Relaxed structures from a DFT study of an O vacancy holding one H in amorphous SnO2

They can include metastable forms and reference structures, such as a clean host or a free molecule. Learned potentials proposed many of the starting structures, and made any amorphous part.

A periodic cell (HO103Sn52, charge +1), relaxed in r2SCAN:
156
Lattice="12.7492 0 0 0 12.7492 0 0 0 12.7492" pbc="T T T"
O 9.745 5.955 0.09
O 1.808 7.789 0.146
Sn 4.029 4.017 0.309
O 5.801 7.609 0.442
O 6.595 1.005 0.496
Sn 1.126 1.354 0.454
O 5.949 4.642 0.527
Sn 8.826 7.734 0.522
Sn 10.174 2.078 0.563
O 0.025 6.004 0.704
O 3.166 2.267 0.755
O 8.542 3.339 0.8
Sn 12.233 10.04 0.801
O 1.575 10.365 0.93
O 11.856 0.943 1.223
O 6.414 11.347 1.202
O 0.647 3.155 1.366
Sn 1.901 6.211 1.506
O 7.812 9.204 1.536
O 3.791 9.319 1.538
Sn 5.807 9.377 1.618
O 3.807 5.526 1.729
O 7.825 6.343 1.75
O 9.29 0.704 1.766
O 10.639 10.856 1.802
Sn 5.815 6.065 1.94
O 10.164 8.228 1.888
O 2.006 0.419 1.986
O 10.757 3.501 2.029
Sn 9.226 4.903 2.014
Sn 7.325 0.109 2.231
Sn 3.897 1.38 2.382
O 5.276 2.779 2.446
O 0.086 9.231 2.612
Sn 10.896 12.588 2.718
Sn 2.174 9.511 2.757
Sn 9.245 9.658 2.937
O 5.246 0.06 3.012
O 5.608 7.742 3.033
Sn 12.44 3.527 3.095
O 0.681 5.246 3.126
O 2.136 7.441 3.05
O 8.287 3.693 3.377
O 8.524 11.59 3.41
O 6.003 10.186 3.463
O 2.985 11.369 3.564
O 9.893 5.698 3.745
O 12.572 11.692 3.725
O 5.72 5.085 3.8
Sn 1.476 0.06 3.918
O 7.427 1.228 3.921
O 0.1 1.673 4.027
Sn 6.475 3.11 4.007
O 2.944 1.521 4.134
O 10.346 0.524 4.517
O 8.207 8.792 4.509
Sn 12.41 9.65 4.547
Sn 4.837 11.449 4.484
O 10.446 9.91 4.574
O 2.731 4.72 4.705
O 11.407 3.624 4.802
Sn 1.388 6.225 4.759
Sn 6.219 8.605 4.775
O 1.722 9.57 4.765
Sn 9.381 4.285 5.05
O 12.659 7.625 5.047
Sn 4.394 5.579 5.248
Sn 8.437 0.043 5.263
O 4.558 9.624 5.44
O 5.146 2.483 5.534
H 5.718 6.992 5.591
O 3.091 7.14 5.562
O 6.693 11.591 5.587
Sn 11.562 1.744 5.676
O 7.343 3.93 5.711
O 1.677 0.185 5.933
Sn 3.412 1.482 6.088
O 9.578 2.355 6.06
O 4.397 12.491 6.19
Sn 9.079 9.518 6.264
Sn 2.917 8.989 6.394
O 10.272 7.901 6.534
O 0.454 5.716 6.643
O 12.475 9.883 6.582
O 9.209 11.461 6.626
O 7.398 1.158 6.75
O 6.989 8.966 6.694
O 11.943 0.088 6.944
O 4.784 4.757 7.011
O 9.861 4.973 6.955
Sn 12.438 7.773 7.052
O 2.545 2.806 7.168
Sn 6.285 3.005 7.176
Sn 6.159 12.462 7.341
O 11.8 2.803 7.42
Sn 0.973 11.626 7.382
O 2.623 10.603 7.452
O 1.596 8.043 7.651
O 7.414 6.352 7.79
Sn 9.732 3.01 7.96
Sn 9.488 6.771 8.014
O 4.196 8.159 7.981
O 5.14 1.349 8.109
Sn 12.318 4.675 8.124
Sn 6.157 7.894 8.17
O 7.856 3.516 8.396
Sn 3.327 4.11 8.46
O 11.531 6.624 8.463
O 8.978 8.893 8.481
Sn 11.093 12.491 8.742
O 9.609 1.152 8.768
O 1.728 0.109 8.887
O 7.208 11.825 8.892
O 12.504 11.021 8.982
O 5.453 3.739 9.107
O 1.054 3.805 9.089
O 10.718 4.029 9.374
O 3.088 5.745 9.405
Sn 2.698 7.649 9.364
Sn 7.102 5.065 9.51
O 6.331 9.301 9.614
Sn 1.192 1.847 9.78
O 8.988 6.139 9.845
O 9.723 11.494 9.84
O 3.123 2.579 9.854
Sn 8.206 10.067 9.918
O 5.985 6.68 9.963
O 12.201 0.755 10.069
Sn 4.904 1.746 10.118
O 0.903 7.748 10.112
Sn 8.42 0.344 10.233
O 6.892 1.595 10.475
Sn 0.779 11.675 10.678
O 2.148 10.244 10.773
O 12.051 5.584 11.011
O 3.831 8.115 11.001
O 4.609 12.717 10.962
O 7.982 4.215 11.098
Sn 10.029 4.914 11.106
Sn 5.855 8.226 11.304
O 7.704 11.483 11.371
O 7.995 8.536 11.528
O 1.794 0.371 11.614
O 0.811 2.622 11.602
O 9.07 1.478 11.745
O 5.143 2.957 11.721
Sn 0.098 7.295 11.803
O 11.036 3.481 12.138
O 12.218 11.418 12.141
Sn 5.934 11.974 12.148
O 5.129 10.029 12.2
Sn 7.128 2.774 12.272
O 11.546 8.633 12.323
Sn 0.187 4.284 12.39
Sn 2.947 9.445 12.369
O 2.237 4.899 12.57

A periodic cell (HO103Sn52, charge +1), relaxed in HSE06:
156
Lattice="12.7492 0 0 0 12.7492 0 0 0 12.7492" pbc="T T T"
O 9.706 5.95 0.086
O 1.859 7.754 0.138
Sn 4.04 3.998 0.339
O 5.786 7.618 0.444
O 6.623 0.986 0.479
Sn 1.123 1.367 0.472
O 5.925 4.657 0.544
Sn 8.771 7.717 0.526
Sn 10.173 2.082 0.567
O 0.057 6.005 0.709
O 3.167 2.26 0.781
O 8.535 3.329 0.792
Sn 12.24 10.05 0.807
O 1.571 10.325 0.931
O 11.847 0.956 1.235
O 6.423 11.341 1.195
O 0.624 3.153 1.379
Sn 1.918 6.196 1.513
O 3.785 9.337 1.542
O 7.787 9.187 1.557
Sn 5.793 9.376 1.621
O 7.803 6.326 1.745
O 9.295 0.705 1.768
O 3.8 5.511 1.757
O 10.14 8.254 1.827
O 10.652 10.866 1.815
Sn 5.795 6.069 1.95
O 1.981 0.434 2.006
O 10.749 3.518 2.017
Sn 9.199 4.889 2.011
Sn 7.325 0.104 2.21
Sn 3.882 1.369 2.4
O 5.258 2.762 2.462
O 0.083 9.266 2.628
Sn 10.895 12.597 2.721
Sn 2.163 9.505 2.757
Sn 9.246 9.653 2.92
O 5.215 0.038 2.994
O 2.113 7.44 3.04
O 5.604 7.742 3.034
Sn 12.419 3.534 3.1
O 0.691 5.226 3.143
O 8.272 3.678 3.373
O 8.509 11.577 3.385
O 5.954 10.183 3.461
O 2.953 11.375 3.587
O 9.845 5.688 3.735
O 5.703 5.078 3.805
O 12.553 11.71 3.75
Sn 1.454 0.069 3.935
O 7.406 1.206 3.893
Sn 6.466 3.102 4.001
O 2.926 1.521 4.139
O 0.083 1.688 4.051
O 10.319 0.525 4.514
O 8.184 8.811 4.487
Sn 4.808 11.451 4.488
Sn 12.411 9.646 4.559
O 10.447 9.86 4.554
O 2.735 4.733 4.73
O 11.369 3.619 4.779
Sn 1.395 6.224 4.76
Sn 6.201 8.617 4.768
O 1.722 9.55 4.758
Sn 9.36 4.285 5.045
O 12.67 7.619 5.056
Sn 8.408 0.002 5.221
Sn 4.396 5.582 5.255
O 5.159 2.46 5.532
O 4.55 9.631 5.453
H 5.713 6.996 5.582
O 3.096 7.145 5.551
O 6.654 11.595 5.572
Sn 11.524 1.754 5.673
O 7.335 3.919 5.694
O 1.678 0.187 5.942
Sn 3.414 1.486 6.073
O 9.573 2.387 6.069
Sn 9.067 9.491 6.234
O 4.397 12.508 6.198
Sn 2.909 8.987 6.391
O 0.458 5.71 6.641
O 10.265 7.908 6.557
O 12.485 9.866 6.586
O 9.17 11.422 6.558
O 7.416 1.145 6.708
O 6.992 8.936 6.676
O 9.82 4.988 6.942
O 11.935 0.114 6.964
O 4.804 4.73 6.994
Sn 12.454 7.764 7.05
O 2.598 2.803 7.177
Sn 6.297 3.001 7.162
Sn 6.172 12.48 7.322
O 11.783 2.836 7.393
O 2.598 10.598 7.436
Sn 0.975 11.648 7.401
O 1.609 8.033 7.651
O 7.418 6.364 7.812
Sn 9.735 3.045 7.955
Sn 9.493 6.765 8.014
O 4.211 8.145 7.975
O 5.199 1.366 8.122
Sn 12.348 4.665 8.125
Sn 6.169 7.902 8.176
O 7.852 3.528 8.381
O 11.542 6.611 8.437
Sn 3.384 4.087 8.461
O 8.955 8.893 8.485
O 9.627 1.19 8.784
Sn 11.121 12.546 8.774
O 1.719 0.118 8.91
O 7.213 11.836 8.867
O 12.51 11.064 8.996
O 1.057 3.768 9.084
O 5.466 3.751 9.114
Sn 2.725 7.621 9.348
O 10.727 4.057 9.362
O 3.086 5.723 9.364
Sn 7.112 5.072 9.51
O 6.338 9.302 9.614
Sn 1.22 1.849 9.821
O 9.001 6.13 9.838
O 9.72 11.522 9.804
O 3.152 2.568 9.853
Sn 8.197 10.091 9.882
O 6.006 6.689 9.969
O 12.221 0.786 10.094
Sn 4.933 1.753 10.127
O 0.953 7.722 10.125
Sn 8.432 0.352 10.22
O 6.917 1.602 10.463
Sn 0.786 11.684 10.7
O 2.149 10.269 10.813
O 12.058 5.591 11.046
O 3.846 8.138 10.973
O 4.65 12.732 10.968
O 7.993 4.208 11.085
Sn 10.04 4.924 11.108
Sn 5.861 8.231 11.306
O 7.704 11.486 11.336
O 7.976 8.535 11.543
O 1.779 0.394 11.628
O 0.824 2.638 11.627
O 5.169 2.94 11.745
O 9.074 1.466 11.751
Sn 0.144 7.29 11.81
O 11.034 3.486 12.14
Sn 5.949 11.957 12.145
Sn 7.158 2.747 12.246
O 5.13 10.028 12.204
O 12.236 11.434 12.16
O 11.631 8.647 12.319
Sn 0.183 4.286 12.412
Sn 2.953 9.428 12.371
O 2.252 4.871 12.604

A periodic cell (HO103Sn52, net moment 1 μB), relaxed in r2SCAN:
156
Lattice="12.7492 0 0 0 12.7492 0 0 0 12.7492" pbc="T T T"
O 9.81 5.871 0.168
O 1.769 7.786 0.161
Sn 4.077 4.025 0.27
O 6.601 0.947 0.452
Sn 1.181 1.322 0.458
Sn 10.187 1.997 0.502
O 5.773 7.615 0.493
O 5.981 4.607 0.577
Sn 8.921 7.673 0.617
O 0.051 5.914 0.692
O 3.2 2.282 0.756
O 8.556 3.254 0.777
Sn 12.205 10.005 0.778
O 1.55 10.354 0.899
O 11.888 0.866 1.152
O 6.402 11.296 1.198
O 0.66 3.121 1.329
Sn 1.912 6.179 1.49
O 3.778 9.324 1.542
O 7.82 9.152 1.584
Sn 5.806 9.342 1.639
O 9.314 0.652 1.746
O 3.81 5.514 1.713
O 7.854 6.297 1.778
O 10.648 10.852 1.811
Sn 5.833 6.055 1.946
O 2.059 0.422 2.017
O 10.758 3.386 2.017
Sn 9.248 4.82 1.99
O 10.188 8.223 2.016
Sn 7.322 0.097 2.207
Sn 3.921 1.408 2.391
O 5.322 2.77 2.46
O 0.079 9.226 2.597
Sn 2.153 9.495 2.726
Sn 10.956 12.595 2.701
O 5.246 0.044 2.979
O 2.125 7.421 3.04
Sn 9.221 9.681 2.973
Sn 12.437 3.504 3.062
O 0.709 5.203 3.124
O 5.61 7.713 3.076
O 8.317 3.673 3.385
O 8.457 11.577 3.417
O 5.906 10.123 3.518
O 2.988 11.355 3.611
O 9.991 5.621 3.694
O 12.613 11.681 3.72
O 5.731 5.092 3.814
Sn 1.507 0.075 3.931
O 7.434 1.237 3.895
O 0.063 1.625 3.951
Sn 6.501 3.126 4.021
O 2.938 1.585 4.132
O 10.358 0.487 4.495
Sn 12.394 9.663 4.526
Sn 4.839 11.482 4.492
O 8.216 8.791 4.551
O 10.435 9.96 4.591
O 2.763 4.766 4.719
O 1.718 9.553 4.732
O 11.448 3.583 4.806
Sn 1.379 6.23 4.751
Sn 6.246 8.572 4.835
O 12.643 7.644 5.012
Sn 9.434 4.276 5.053
Sn 8.432 0.094 5.268
Sn 4.421 5.64 5.254
O 5.16 2.545 5.535
H 5.768 7.011 5.65
O 3.092 7.182 5.583
O 6.657 11.697 5.559
Sn 11.571 1.702 5.665
O 7.398 3.963 5.706
O 4.649 9.686 5.708
O 1.609 0.314 5.944
O 9.586 2.292 6.046
Sn 3.393 1.61 6.088
O 4.329 12.592 6.116
Sn 9.106 9.56 6.303
Sn 2.814 9.013 6.391
O 10.235 7.892 6.529
O 0.397 5.73 6.579
O 12.456 9.905 6.551
O 9.189 11.513 6.631
O 7.37 1.242 6.749
O 7.069 9.067 6.749
O 11.9 0.05 6.959
O 4.81 4.779 6.988
O 9.996 4.902 6.956
Sn 12.358 7.773 7.015
O 2.51 2.908 7.199
Sn 6.283 3.124 7.188
Sn 6.068 12.605 7.294
O 11.812 2.714 7.429
O 2.585 10.7 7.358
Sn 0.929 11.696 7.362
O 1.496 8.097 7.653
O 7.512 6.301 7.901
Sn 9.688 2.957 7.961
Sn 12.197 4.676 8.017
Sn 5.623 9.707 7.986
O 5.021 1.436 8.06
Sn 9.426 6.812 8.089
O 4.061 8.46 8.089
O 7.843 3.505 8.428
O 11.501 6.625 8.449
Sn 3.405 4.188 8.476
O 9.183 8.93 8.563
O 9.576 1.087 8.76
O 7.054 11.81 8.825
Sn 11.077 12.462 8.784
O 1.722 0.176 8.885
O 12.531 11.035 8.979
O 5.425 3.754 9.102
O 0.929 3.891 9.089
O 2.95 5.863 9.236
O 10.69 3.981 9.36
Sn 2.596 7.768 9.393
Sn 7.159 5.183 9.539
Sn 1.108 1.958 9.612
O 6.475 9.178 9.734
O 9.69 11.446 9.844
O 3.075 2.644 9.852
O 9.095 6.226 10
O 12.211 0.755 10.076
Sn 4.859 1.77 10.094
Sn 8.391 9.833 10.146
Sn 8.333 0.245 10.17
O 0.808 7.836 10.162
O 6.864 1.559 10.399
O 5.909 6.225 10.596
O 2.191 10.219 10.703
Sn 0.817 11.683 10.677
O 4.62 12.706 10.909
O 8.075 4.13 11.045
O 12.07 5.535 11.012
O 3.788 8.066 11.022
Sn 10.053 4.861 11.119
Sn 5.819 8.031 11.288
O 7.666 11.401 11.336
O 0.886 2.523 11.553
O 8.089 8.451 11.645
O 9.038 1.381 11.701
O 5.182 2.932 11.711
O 1.869 0.152 11.814
Sn 0.051 7.25 11.833
O 12.152 11.246 12.004
O 11.085 3.4 12.108
Sn 5.894 11.903 12.129
Sn 7.185 2.703 12.188
O 5.092 9.981 12.169
Sn 0.25 4.213 12.319
O 11.442 8.52 12.418
Sn 2.95 9.441 12.353
O 2.273 4.877 12.518

A periodic cell (HO103Sn52, net moment 1 μB), relaxed in HSE06:
156
Lattice="12.7492 0 0 0 12.7492 0 0 0 12.7492" pbc="T T T"
O 1.831 7.747 0.148
O 9.761 5.868 0.169
Sn 4.085 4.006 0.296
O 6.628 0.925 0.437
Sn 1.175 1.339 0.48
Sn 10.183 2.005 0.511
O 5.766 7.625 0.486
O 5.948 4.635 0.589
Sn 8.839 7.649 0.621
O 0.081 5.924 0.698
O 3.204 2.276 0.781
O 8.547 3.246 0.772
Sn 12.204 10.011 0.79
O 1.54 10.311 0.9
O 11.878 0.892 1.18
O 6.404 11.292 1.192
O 0.643 3.123 1.346
Sn 1.925 6.166 1.5
O 3.766 9.338 1.542
O 7.786 9.138 1.6
Sn 5.784 9.346 1.637
O 9.316 0.654 1.748
O 3.797 5.495 1.745
O 7.824 6.28 1.786
O 10.655 10.863 1.825
O 10.162 8.257 1.926
O 2.035 0.44 2.038
O 10.753 3.41 2.006
Sn 9.222 4.81 1.993
Sn 5.803 6.06 1.957
Sn 7.319 0.092 2.189
Sn 3.911 1.401 2.41
O 5.309 2.757 2.479
O 0.07 9.258 2.616
Sn 2.139 9.488 2.724
Sn 10.948 12.602 2.707
Sn 9.22 9.677 2.946
O 5.221 0.027 2.968
O 2.099 7.423 3.03
Sn 12.42 3.51 3.07
O 0.711 5.188 3.139
O 5.598 7.717 3.067
O 8.306 3.66 3.385
O 8.443 11.565 3.39
O 5.853 10.12 3.513
O 2.96 11.365 3.63
O 9.938 5.62 3.692
O 12.594 11.7 3.746
O 5.712 5.09 3.823
Sn 1.486 0.084 3.948
O 7.417 1.217 3.869
O 0.056 1.645 3.988
Sn 6.497 3.121 4.018
O 2.931 1.581 4.139
O 10.334 0.489 4.495
O 8.191 8.806 4.518
Sn 12.395 9.663 4.543
Sn 4.811 11.485 4.497
O 10.433 9.907 4.562
O 2.756 4.775 4.741
O 1.716 9.542 4.724
O 11.412 3.582 4.784
Sn 1.377 6.227 4.754
Sn 6.226 8.582 4.816
O 12.654 7.639 5.016
Sn 9.417 4.281 5.056
Sn 8.402 0.05 5.225
Sn 4.414 5.637 5.258
O 5.176 2.524 5.537
O 6.623 11.691 5.543
H 5.762 7.026 5.633
O 3.096 7.187 5.563
Sn 11.533 1.715 5.663
O 7.391 3.955 5.694
O 4.637 9.689 5.711
O 1.625 0.314 5.95
O 9.581 2.327 6.05
Sn 3.403 1.608 6.076
O 4.335 12.6 6.134
Sn 9.097 9.531 6.258
Sn 2.802 9.012 6.383
O 10.222 7.895 6.547
O 0.387 5.72 6.572
O 12.448 9.873 6.558
O 9.158 11.47 6.559
O 7.391 1.219 6.703
O 7.066 9.05 6.723
O 9.973 4.915 6.949
O 11.904 0.07 6.982
O 4.833 4.763 6.97
Sn 12.364 7.767 7.008
O 2.57 2.907 7.201
Sn 6.302 3.113 7.178
O 2.553 10.69 7.347
Sn 6.086 12.613 7.28
O 11.791 2.741 7.403
Sn 0.946 11.742 7.395
O 1.509 8.068 7.639
O 7.532 6.289 7.92
Sn 9.696 2.983 7.955
Sn 12.214 4.669 8.019
Sn 5.635 9.675 7.966
O 5.086 1.448 8.075
Sn 9.434 6.81 8.099
O 4.06 8.46 8.069
O 7.847 3.499 8.416
O 11.509 6.619 8.428
Sn 3.466 4.162 8.469
O 9.165 8.914 8.582
O 9.598 1.112 8.771
O 7.058 11.833 8.81
Sn 11.103 12.504 8.816
O 1.728 0.206 8.895
O 12.547 11.078 8.999
O 5.451 3.761 9.1
O 0.922 3.852 9.079
O 2.972 5.824 9.208
O 10.696 4.004 9.351
Sn 2.629 7.715 9.358
Sn 7.177 5.179 9.543
Sn 1.143 1.96 9.667
O 6.467 9.199 9.735
O 9.692 11.457 9.815
O 3.11 2.639 9.852
O 9.111 6.217 10.003
Sn 8.345 0.242 10.149
O 12.235 0.773 10.101
Sn 4.89 1.773 10.104
Sn 8.387 9.833 10.137
O 0.873 7.801 10.163
O 6.888 1.556 10.391
O 5.946 6.249 10.583
Sn 0.799 11.693 10.722
O 2.17 10.255 10.761
O 4.653 12.725 10.928
O 8.09 4.12 11.036
O 12.079 5.542 11.048
O 3.803 8.101 10.976
Sn 10.064 4.869 11.123
Sn 5.819 8.04 11.283
O 7.671 11.4 11.309
O 0.897 2.551 11.582
O 8.072 8.464 11.648
O 9.046 1.37 11.704
O 5.214 2.92 11.733
O 1.842 0.199 11.812
Sn 0.111 7.247 11.832
O 11.082 3.408 12.117
O 12.15 11.292 12.056
Sn 5.911 11.887 12.124
Sn 7.221 2.666 12.16
O 5.088 9.983 12.178
Sn 0.244 4.221 12.348
O 11.548 8.544 12.39
Sn 2.953 9.425 12.352
O 2.285 4.853 12.551

A periodic cell (HO103Sn52, charge -1), relaxed in r2SCAN:
156
Lattice="12.7492 0 0 0 12.7492 0 0 0 12.7492" pbc="T T T"
O 9.794 5.915 0.149
O 1.813 7.776 0.136
Sn 4.071 4.019 0.279
O 6.605 0.994 0.49
Sn 1.156 1.329 0.452
O 5.782 7.606 0.46
Sn 8.856 7.712 0.528
Sn 10.193 2.061 0.564
O 5.989 4.584 0.587
O 0.058 5.947 0.695
O 3.188 2.285 0.767
O 8.564 3.323 0.8
Sn 12.225 10.043 0.762
O 1.573 10.348 0.882
O 11.868 0.903 1.208
O 6.369 11.336 1.23
O 0.652 3.126 1.338
Sn 1.923 6.192 1.484
O 7.802 9.187 1.536
O 3.775 9.292 1.534
Sn 5.795 9.352 1.607
O 3.82 5.517 1.707
O 9.296 0.7 1.772
O 7.844 6.335 1.76
O 10.636 10.848 1.782
Sn 5.835 6.06 1.937
O 10.15 8.217 1.929
O 2.032 0.425 2.008
O 10.764 3.462 2.039
Sn 9.247 4.889 2.021
Sn 7.315 0.113 2.229
Sn 3.904 1.405 2.399
O 5.293 2.779 2.479
O 0.075 9.236 2.574
Sn 2.153 9.502 2.711
Sn 10.895 12.573 2.713
Sn 9.211 9.657 2.943
O 5.242 0.069 3.008
O 2.112 7.424 3.034
Sn 12.446 3.488 3.086
O 0.695 5.197 3.123
O 5.601 7.715 3.055
O 8.306 3.699 3.393
O 8.491 11.579 3.39
O 5.905 10.124 3.492
O 2.984 11.353 3.576
O 12.583 11.682 3.71
O 5.736 5.09 3.812
O 9.944 5.664 3.753
Sn 1.49 0.059 3.923
O 7.439 1.244 3.92
O 0.074 1.634 3.995
Sn 6.491 3.126 4.029
O 2.915 1.574 4.133
O 10.34 0.48 4.513
O 8.196 8.77 4.513
Sn 12.376 9.657 4.508
Sn 4.841 11.473 4.491
O 10.42 9.921 4.561
O 2.764 4.745 4.704
Sn 1.372 6.207 4.746
O 1.694 9.567 4.71
O 11.407 3.565 4.803
Sn 6.22 8.568 4.815
O 12.64 7.636 4.994
Sn 9.412 4.268 5.076
Sn 8.401 0.069 5.298
Sn 4.419 5.619 5.265
O 5.16 2.512 5.546
O 6.667 11.661 5.542
H 5.722 6.983 5.619
O 3.058 7.152 5.563
O 4.582 9.646 5.629
Sn 11.547 1.688 5.68
O 7.387 3.903 5.735
O 1.611 0.259 5.933
Sn 3.408 1.548 6.083
O 9.564 2.27 6.077
O 4.343 12.561 6.106
Sn 9.034 9.524 6.297
Sn 2.769 8.979 6.36
O 10.217 7.878 6.518
O 12.453 9.893 6.537
O 0.372 5.708 6.557
O 9.197 11.471 6.609
O 6.995 9.028 6.713
O 7.344 1.12 6.817
O 11.904 0.043 6.977
O 4.795 4.747 6.991
O 9.993 4.89 6.972
Sn 12.335 7.767 6.992
O 2.53 2.837 7.208
Sn 6.307 2.983 7.207
O 11.813 2.72 7.427
O 2.575 10.648 7.365
Sn 0.934 11.673 7.364
Sn 6.089 12.4 7.415
O 1.474 8.049 7.633
O 7.525 6.274 7.881
Sn 5.477 9.763 7.915
Sn 9.71 2.957 7.982
Sn 12.202 4.676 8.025
O 4.039 8.381 8.016
O 5.08 1.321 8.11
Sn 9.416 6.836 8.099
O 7.853 3.465 8.44
O 11.499 6.632 8.447
Sn 3.416 4.151 8.456
O 9.121 8.98 8.505
O 9.64 1.115 8.814
Sn 11.101 12.451 8.812
O 1.744 0.162 8.875
O 7.387 11.829 8.935
O 12.559 11.023 8.99
O 5.437 3.696 9.081
O 0.952 3.875 9.063
O 2.963 5.806 9.273
O 10.71 3.991 9.379
Sn 2.63 7.716 9.357
Sn 7.156 5.16 9.51
Sn 1.145 1.949 9.628
O 6.385 9.248 9.68
O 3.097 2.626 9.857
O 9.094 6.236 9.997
Sn 8.265 10.025 9.992
O 9.806 11.468 9.981
O 12.255 0.755 10.081
Sn 4.891 1.757 10.105
O 0.859 7.845 10.153
Sn 8.427 0.299 10.267
O 6.89 1.563 10.483
O 5.917 6.224 10.561
O 2.221 10.255 10.716
Sn 0.853 11.707 10.674
O 4.645 12.692 10.913
O 8.073 4.149 11.047
O 12.083 5.559 11.012
O 3.828 8.094 10.974
Sn 10.053 4.884 11.125
Sn 5.874 8.047 11.242
O 7.726 11.449 11.45
O 0.875 2.555 11.557
O 8.032 8.506 11.554
O 5.165 2.949 11.711
O 1.897 0.225 11.775
O 9.086 1.455 11.757
Sn 0.085 7.27 11.819
O 11.087 3.443 12.137
O 12.214 11.355 12.054
Sn 5.926 11.931 12.148
Sn 7.168 2.763 12.236
O 5.118 9.995 12.198
Sn 0.244 4.237 12.336
Sn 2.986 9.434 12.334
O 11.508 8.577 12.368
O 2.271 4.881 12.532

A periodic cell (HO103Sn52, charge -1), relaxed in HSE06:
156
Lattice="12.7492 0 0 0 12.7492 0 0 0 12.7492" pbc="T T T"
O 9.748 5.911 0.148
O 1.87 7.742 0.125
Sn 4.079 4.003 0.304
O 6.629 0.98 0.478
Sn 1.149 1.347 0.469
O 5.777 7.613 0.453
Sn 8.791 7.693 0.534
Sn 10.188 2.067 0.57
O 5.964 4.6 0.604
O 0.088 5.961 0.706
O 3.191 2.281 0.788
O 8.553 3.314 0.796
Sn 12.228 10.052 0.775
O 1.568 10.309 0.885
O 11.858 0.924 1.224
O 6.388 11.332 1.222
O 0.633 3.129 1.357
Sn 1.94 6.183 1.493
O 3.767 9.304 1.538
O 7.775 9.169 1.559
Sn 5.779 9.354 1.602
O 3.815 5.505 1.731
O 9.3 0.703 1.777
O 7.82 6.319 1.764
O 10.647 10.862 1.798
Sn 5.814 6.063 1.948
O 10.128 8.25 1.859
O 2.007 0.442 2.022
O 10.756 3.481 2.028
Sn 9.219 4.876 2.023
Sn 7.314 0.111 2.212
Sn 3.891 1.399 2.413
O 5.278 2.765 2.5
O 0.07 9.268 2.592
Sn 2.142 9.497 2.712
Sn 10.895 12.584 2.719
Sn 9.213 9.654 2.927
O 5.211 0.048 2.982
O 2.09 7.426 3.024
O 5.597 7.717 3.047
Sn 12.424 3.497 3.095
O 0.7 5.181 3.143
O 8.289 3.685 3.393
O 8.474 11.569 3.37
O 5.851 10.122 3.482
O 2.95 11.363 3.59
O 9.893 5.654 3.748
O 12.565 11.7 3.734
O 5.721 5.087 3.821
Sn 1.466 0.069 3.934
O 7.415 1.223 3.899
O 0.057 1.65 4.021
Sn 6.481 3.122 4.03
O 2.901 1.574 4.133
O 10.313 0.479 4.514
O 8.173 8.789 4.495
Sn 12.375 9.654 4.523
O 10.419 9.872 4.541
Sn 4.808 11.476 4.487
O 2.768 4.761 4.722
O 1.691 9.556 4.704
O 11.368 3.561 4.782
Sn 1.376 6.206 4.751
Sn 6.2 8.585 4.797
O 12.652 7.629 5.001
Sn 9.391 4.267 5.078
Sn 8.367 0.017 5.254
Sn 4.419 5.628 5.273
O 6.628 11.651 5.519
O 5.171 2.493 5.553
H 5.713 7.001 5.606
O 3.06 7.163 5.551
O 4.567 9.652 5.626
Sn 11.508 1.698 5.677
O 7.379 3.885 5.727
O 1.617 0.263 5.936
Sn 3.41 1.55 6.064
O 9.557 2.301 6.085
O 4.34 12.573 6.106
Sn 9.02 9.491 6.277
Sn 2.758 8.983 6.356
O 10.213 7.877 6.535
O 12.452 9.866 6.543
O 9.158 11.427 6.543
O 0.373 5.696 6.555
O 6.981 9.012 6.691
O 7.354 1.087 6.779
O 11.903 0.064 6.997
O 4.815 4.74 6.976
O 9.965 4.903 6.961
Sn 12.347 7.76 6.988
O 2.587 2.835 7.209
Sn 6.332 2.95 7.199
O 11.794 2.749 7.399
O 2.545 10.647 7.353
Sn 0.945 11.713 7.388
Sn 6.096 12.387 7.402
O 1.486 8.031 7.627
O 7.546 6.263 7.893
Sn 5.489 9.754 7.898
Sn 9.722 2.985 7.977
Sn 12.233 4.665 8.031
O 4.035 8.402 8.006
O 5.141 1.309 8.131
Sn 9.431 6.816 8.094
O 7.86 3.459 8.429
Sn 3.474 4.129 8.445
O 11.513 6.619 8.423
O 9.096 8.974 8.501
O 9.66 1.145 8.829
Sn 11.129 12.5 8.843
O 1.742 0.181 8.891
O 7.402 11.835 8.922
O 12.571 11.065 9.006
O 5.461 3.687 9.069
O 0.952 3.831 9.059
O 2.979 5.778 9.232
Sn 2.662 7.677 9.334
O 10.72 4.019 9.369
Sn 7.175 5.155 9.508
Sn 1.184 1.945 9.693
O 6.378 9.265 9.679
O 3.133 2.621 9.855
O 9.113 6.227 9.989
Sn 8.256 10.04 9.961
O 9.81 11.487 9.953
O 12.275 0.778 10.106
Sn 4.921 1.757 10.114
O 0.919 7.811 10.159
Sn 8.441 0.3 10.254
O 6.913 1.561 10.479
O 5.949 6.24 10.54
Sn 0.847 11.712 10.705
O 2.211 10.283 10.768
O 3.846 8.119 10.94
O 4.674 12.712 10.941
O 8.087 4.142 11.038
Sn 10.064 4.895 11.129
O 12.091 5.569 11.052
Sn 5.883 8.05 11.235
O 7.729 11.448 11.421
O 0.88 2.588 11.59
O 8.012 8.508 11.56
O 5.192 2.943 11.727
O 1.866 0.282 11.757
O 9.092 1.442 11.764
Sn 0.139 7.27 11.823
O 11.081 3.453 12.146
O 12.228 11.387 12.094
Sn 5.944 11.917 12.147
Sn 7.195 2.736 12.213
O 5.114 9.998 12.212
Sn 2.994 9.417 12.336
Sn 0.234 4.249 12.371
O 11.602 8.598 12.354
O 2.281 4.859 12.568
